Crystal  Space group  Case  Method  Remark  Result
HZO  Pc, monoclinic  interstitial N, spin magnetic moments of 0 and 1 μB in charge states +5 and +4, respectively, metastable in charge state +4  DD-r2SCAN  one charge is never the lowest (negative U); an unsure charge correction; a lower structure may be missing; such values missed their lab check  vertical luminescence energy for conduction-band electron capture, initial defect charge +5 0.82 eV
monoclinic zirconia  -  Bi-for-Zr substitution, total spin moment of 0 μB in the +1 charge state and 1 μB in the 0 charge state  HISS  one charge is never the lowest (negative U); the host also self-traps holes; such values missed their lab check  photon energy of vertical emission on hole capture at charge 0, if radiative 1.51 eV; vertical optical transition energy for hole ionization at q = +1 4.00 eV
α-quartz SiO2  P3221  S on O's site next to Zr on Si's site, net spin 1 μB at charge +1 and 0 μB at charge 0  DD-r2SCAN  it has rearranged away from the named sites; such values missed their lab check  vertical luminescence energy for conduction-band electron capture, initial defect charge +1 5.02 eV; vertical photoionization energy for electron emission from charge state 0 8.29 eV; photon energy of vertical emission on hole capture at charge 0, if radiative 2.29 eV; vertical optical transition energy for hole ionization at q = +1 5.56 eV
alpha-alumina  -  Be-for-Al substitution, total spin moment of 2 μB in the +1 charge state and 1 μB in the 0 charge state  DFT-r2SCAN  such energies were too low in their lab check  vertical luminescence energy for conduction-band electron capture, initial defect charge +1 6.14 eV; vertical optical transition energy for hole ionization at q = +1 1.01 eV
zinc-blende gallium phosphide  -  Ag-for-Ga substitution, total spin moment of 2 μB in the 0 charge state and 1 μB in the -1 charge state  DFT-r2SCAN  the spin is unsure; such energies were too low in their lab check  vertical luminescence energy for conduction-band electron capture, initial defect charge 0 1.41 eV; vertical photoionization energy for electron emission from charge state -1 1.60 eV; photon energy of vertical emission on hole capture at charge -1, if radiative 0.25 eV; vertical optical transition energy for hole ionization at q = 0 0.44 eV
β-Ga2O3  C2/m  Zr on Ga's site next to a vacancy of O, on the Ga site with 6 O neighbours at a mean 2.00 Å and the O site with 4 Ga neighbours at a mean 2.01 Å, net spin 1 μB at charge +2 and 0 μB at charge +1, in a metastable form at charge +2 and +1  HISS  one charge is never the lowest (negative U); the pair isn't bound at some charges; the host also self-traps holes; such values missed their lab check  photon energy of vertical emission on hole capture at charge +1, if radiative 1.68 eV; vertical optical transition energy for hole ionization at q = +2 4.37 eV
IGZO  P2/m, monoclinic  Sn–vacancy defect pair (Sn_Ga–V_Ga), cation-ordered cell, M = 1 μB at charge -1, M = 0 μB at charge -2  DD-r2SCAN  one charge is never the lowest (negative U); such values missed their lab check  vertical luminescence energy for conduction-band electron capture, initial defect charge -1 0.78 eV; vertical photoionization energy for electron emission from charge state -2 3.15 eV; photon energy of vertical emission on hole capture at charge -2, if radiative 0.93 eV; vertical optical transition energy for hole ionization at q = -1 3.31 eV
silicon-I  -  Sb–Si defect pair (Sb_Si–Si_i), spin magnetic moments of 0 and 1 μB in charge states +1 and 0, respectively, metastable in charge state +1  DFT-HSE06  it has rearranged away from the named sites; such energies were too low in their lab check  vertical luminescence energy for conduction-band electron capture, initial defect charge +1 0.91 eV; vertical photoionization energy for electron emission from charge state 0 0.99 eV; photon energy of vertical emission on hole capture at charge 0, if radiative 0.15 eV; vertical optical transition energy for hole ionization at q = +1 0.22 eV
monoclinic hafnium oxide  -  N–Ta defect pair (N_O–Ta_Hf), O site with Hf coordination number 4 and average bond distance 2.20 Å, supercell moment 1 μB for charge +1, 0 μB for charge 0, metastable atomic arrangement for charge +1  HISS  one charge is never the lowest (negative U); the host also self-traps holes; such values missed their lab check  photon energy of vertical emission on hole capture at charge 0, if radiative 0.51 eV; vertical optical transition energy for hole ionization at q = +1 3.25 eV
rutile tin dioxide  P42/mnm, tetragonal  Mn-for-Sn substitution, total spin moment of 4 μB in the +1 charge state and 3 μB in the 0 charge state  DFT-HSE06  such energies were too low in their lab check  vertical luminescence energy for conduction-band electron capture, initial defect charge +1 1.44 eV; vertical optical transition energy for hole ionization at q = +1 1.42 eV
c-boron nitride  -  B self-interstitial, total spin moment of 1 μB in the 0 charge state and 0 μB in the -1 charge state  HISS  such values missed their lab check  vertical luminescence energy for conduction-band electron capture, initial defect charge 0 1.23 eV; vertical photoionization energy for electron emission from charge state -1 2.33 eV; photon energy of vertical emission on hole capture at charge -1, if radiative 4.32 eV; vertical optical transition energy for hole ionization at q = 0 5.42 eV
rutile titanium dioxide  -  Ir-for-Ti substitution, total spin moment of 2 μB in the +1 charge state and 1 μB in the 0 charge state  DD-r2SCAN  depends on the cell's size; such values missed their lab check  vertical luminescence energy for conduction-band electron capture, initial defect charge +1 1.19 eV; vertical photoionization energy for electron emission from charge state 0 2.57 eV
hafnon (hafnium silicate)  -  Cu-for-Hf substitution, total spin moment of 4 μB in the +1 charge state and 3 μB in the 0 charge state  DFT-r2SCAN  the same atoms are lower as another defect; the spin is unsure; one charge would lose its carrier to a band; such energies were too low in their lab check  vertical luminescence energy for conduction-band electron capture, initial defect charge +1 5.73 eV; vertical optical transition energy for hole ionization at q = +1 0.27 eV
diamond-cubic germanium  -  substitutional Tc, total spin moment of 1 μB in the 0 charge state and 0 μB in the -1 charge state  HISS  such values missed their lab check  vertical luminescence energy for conduction-band electron capture, initial defect charge 0 0.68 eV; vertical photoionization energy for electron emission from charge state -1 0.80 eV; photon energy of vertical emission on hole capture at charge -1, if radiative 0.27 eV; vertical optical transition energy for hole ionization at q = 0 0.39 eV
β-silicon nitride  -  C–C defect pair (C_Si–C_Si), spin magnetic moments of 0 and 1 μB in charge states 0 and -1, respectively, metastable in charge state 0  DD-r2SCAN  one charge is never the lowest (negative U); the pair isn't bound at some charges; such values missed their lab check  vertical luminescence energy for conduction-band electron capture, initial defect charge 0 2.66 eV; vertical photoionization energy for electron emission from charge state -1 4.62 eV; photon energy of vertical emission on hole capture at charge -1, if radiative 2.33 eV; vertical optical transition energy for hole ionization at q = 0 4.29 eV
bixbyite indium oxide  -  Ag-for-In substitution, In site with O coordination number 6 and average bond distance 2.19 Å, supercell moment 1 μB for charge +1, 0 μB for charge 0, metastable atomic arrangement for charge +1  DD-r2SCAN  the host also self-traps holes; such values missed their lab check  photon energy of vertical emission on hole capture at charge 0, if radiative 0.41 eV; vertical optical transition energy for hole ionization at q = +1 1.92 eV
wurtzite GaN  P63mc  Mn on Ga's site next to a vacancy of N, net spin 4 μB at charge +1 and 5 μB at charge 0, in a metastable form at charge +1  DFT-r2SCAN  such energies were too low in their lab check  vertical luminescence energy for conduction-band electron capture, initial defect charge +1 1.05 eV; vertical photoionization energy for electron emission from charge state 0 2.32 eV; vertical optical transition energy for hole ionization at q = +1 1.31 eV
zinc-blende aluminum arsenide  F-43m, cubic  Al-on-As antisite, total spin moment of 3 μB in the +1 charge state and 2 μB in the 0 charge state  DFT-HSE06  such energies were too low in their lab check  vertical luminescence energy for conduction-band electron capture, initial defect charge +1 1.03 eV; vertical photoionization energy for electron emission from charge state 0 1.62 eV; photon energy of vertical emission on hole capture at charge 0, if radiative 0.46 eV; vertical optical transition energy for hole ionization at q = +1 1.06 eV
wurtzite aluminum nitride  P63mc, hexagonal  Si–vacancy defect pair (Si_Al–V_N), total spin moment of 0 μB in the +2 charge state and 1 μB in the +1 charge state  DD-r2SCAN  the pair isn't bound at some charges; such values missed their lab check  vertical luminescence energy for conduction-band electron capture, initial defect charge +2 2.03 eV; vertical photoionization energy for electron emission from charge state +1 3.95 eV; photon energy of vertical emission on hole capture at charge +1, if radiative 2.70 eV; vertical optical transition energy for hole ionization at q = +2 4.62 eV
zinc-blende SiGe  -  Cu-for-Si substitution, ordered alloy, total magnetic moment 0 μB for q = -1 and 1 μB for q = -2  DFT-HSE06  the spin is unsure; such energies were too low in their lab check  vertical luminescence energy for conduction-band electron capture, initial defect charge -1 0.30 eV; vertical photoionization energy for electron emission from charge state -2 0.47 eV; photon energy of vertical emission on hole capture at charge -2, if radiative 0.62 eV; vertical optical transition energy for hole ionization at q = -1 0.79 eV
MgO  Fm-3m  Ag on Mg's site, net spin 2 μB at charge +1 and 1 μB at charge 0  DFT-r2SCAN  such energies were too low in their lab check  vertical luminescence energy for conduction-band electron capture, initial defect charge +1 3.44 eV; vertical photoionization energy for electron emission from charge state 0 5.52 eV; photon energy of vertical emission on hole capture at charge 0, if radiative 0.18 eV; vertical optical transition energy for hole ionization at q = +1 2.25 eV
wurtzite ZnO  P63mc  Cu on Zn's site next to a vacancy of O, net spin 1 μB at charge +2 and 0 μB at charge +1  HISS  such values missed their lab check  vertical luminescence energy for conduction-band electron capture, initial defect charge +2 0.47 eV; vertical photoionization energy for electron emission from charge state +1 2.37 eV; photon energy of vertical emission on hole capture at charge +1, if radiative 1.09 eV; vertical optical transition energy for hole ionization at q = +2 2.99 eV
cubic BAs  F-43m  vacancy of As, net spin 0 μB at charge +1 and 1 μB at charge 0  DD-r2SCAN  the same atoms are lower as another defect; such values missed their lab check  vertical luminescence energy for conduction-band electron capture, initial defect charge +1 1.13 eV; vertical photoionization energy for electron emission from charge state 0 1.25 eV; photon energy of vertical emission on hole capture at charge 0, if radiative 0.63 eV; vertical optical transition energy for hole ionization at q = +1 0.75 eV
rhombohedral LaAlO3  R-3c  vacancy of La, net spin 3 μB at charge 0 and 2 μB at charge -1  DD-r2SCAN  the spin is unsure; such values missed their lab check  vertical luminescence energy for conduction-band electron capture, initial defect charge 0 3.82 eV; vertical optical transition energy for hole ionization at q = 0 2.42 eV
4H-silicon carbide  -  F–vacancy defect pair (F_C–V_C), kk configuration on C sites, total magnetic moment 1 μ_B for q = 0 and 0 μ_B for q = -1  HISS  such values missed their lab check  vertical luminescence energy for conduction-band electron capture, initial defect charge 0 0.36 eV; vertical photoionization energy for electron emission from charge state -1 1.85 eV; photon energy of vertical emission on hole capture at charge -1, if radiative 1.83 eV; vertical optical transition energy for hole ionization at q = 0 3.32 eV
zinc-blende gallium antimonide  -  Ni-for-Ga substitution, total spin moment of 2 μB in the -1 charge state and 1 μB in the -2 charge state  HISS  such values missed their lab check  vertical luminescence energy for conduction-band electron capture, initial defect charge -1 0.31 eV; vertical photoionization energy for electron emission from charge state -2 0.56 eV; photon energy of vertical emission on hole capture at charge -2, if radiative 0.52 eV; vertical optical transition energy for hole ionization at q = -1 0.77 eV
sinoite (disilicon dinitride oxide)  -  Sb-for-Si substitution, total spin moment of 1 μB in the 0 charge state and 0 μB in the -1 charge state  DFT-HSE06  such energies were too low in their lab check  vertical luminescence energy for conduction-band electron capture, initial defect charge 0 1.96 eV; vertical photoionization energy for electron emission from charge state -1 4.57 eV; photon energy of vertical emission on hole capture at charge -1, if radiative 2.02 eV; vertical optical transition energy for hole ionization at q = 0 4.64 eV
diamond (carbon)  -  substitutional Pd, total spin moment of 1 μB in the +1 charge state and 2 μB in the 0 charge state  DD-r2SCAN  the spin is unsure; such values missed their lab check  vertical luminescence energy for conduction-band electron capture, initial defect charge +1 2.99 eV; vertical photoionization energy for electron emission from charge state 0 3.49 eV; photon energy of vertical emission on hole capture at charge 0, if radiative 2.09 eV; vertical optical transition energy for hole ionization at q = +1 2.60 eV